Simulation summary

Compound	Case	Method	Remark	Result
Ruddlesden-Popper Ba3Ti2O7	(001) film at -2% biaxial strain, space group I4/mmm, the ideal Ruddlesden-Popper cell's axes a ≤ b, single domain at 0 K and fixed strain	r²SCAN+rVV10 with PBEsol's Born charges and ε∞	this method missed its lab check	through-thickness large-signal dielectric constant κ for a ±1 MV/cm field swing 34.9; through-thickness polarization induced by a 1 MV/cm field 3.00 μC/cm²; out-of-plane energy storage density at 1 MV/cm 1.50 J/cm³
rutile TiO2	stress-free, space group P42/mnm, the ideal rutile cell's axes a ≤ b, single domain at 0 K and fixed strain	LDA	the same calculation in r2SCAN+rVV10 missed its lab check; undoped rutile TiO2 comes out much too soft	large-signal permittivity along c over ±1 MV/cm 272; P_ind along c (E = 1 MV/cm) 24.02 μC/cm²; volumetric capacitive energy density at 1 MV cm⁻¹ along c 10.91 J/cm³